Calculated properties

| formula | space group | functional | remark | magnetic moment per atom [μB per atom] |
|---|---|---|---|---|
| Y2AsO4(N3) | No. 5 | r2SCAN+rVV10 | - | 0.00 |
| LaTeCl | P4/nmm | HSE06+D3 | - | 0.00 |
| K3Be4(P3O10)(PO4)2 | No. 18 | r2SCAN+rVV10 | - | 0.00 |
| Li2SnF4 | No. 12 | DFT (r2SCAN) | - | 0.00 |
| Li3Pt | No. 194 | DFT (r2SCAN) | - | 0.00 |
| Ba2ScAsO6 | No. 225 | DFT (r2SCAN) | - | 0.00 |
| Li2CuUO4 | No. 139 | r2SCAN+U | - | 0.00 |
| TaO2(ClO2) | No. 1 | r2SCAN+rVV10 | - | 0.00 |
| RhPd4InSe | P4/mmm | DFT (r2SCAN) | - | 0.00 |
| Y2NPo | R-3m | r2SCAN+rVV10 | the magnetic order is undecided | 0.08 |
| ThMgTl | P-62m | DFT (r2SCAN) | - | 0.28 |
| high-temperature monoclinic bismuth(III) phosphate | - | r2SCAN+D4 | - | 0.00 |
| BaZnTh2N4 | No. 166 | r2SCAN+rVV10 | - | 0.10 |
| Y3CdC | No. 221 | r2SCAN+rVV10 | - | 0.20 |
| MnOs | No. 221 | DFT (r2SCAN) | - | 1.51 |
| KRhAs | No. 129 | r2SCAN+rVV10 | - | 0.00 |
| Ba2Zn3Se | No. 166 | DFT (PBE) | - | 0.00 |
| LaYbInH2 | No. 107 | DFT (r2SCAN) | - | 0.00 |
| Lu5Hg2N5 | No. 139 | r2SCAN+rVV10 | - | 0.00 |
| LiBCl4 | No. 82 | DFT (r2SCAN) | - | 0.00 |
| ZnMnO2 | No. 26 | r2SCAN+U | - | 0.00 |
| MgBeF4 | C2/m | DFT (r2SCAN) | - | 0.00 |
| AlGeS3 | No. 162 | r2SCAN+D4 | - | 0.00 |
| Mg2ZnWN4 | No. 31 | DFT (PBEsol) | - | 0.00 |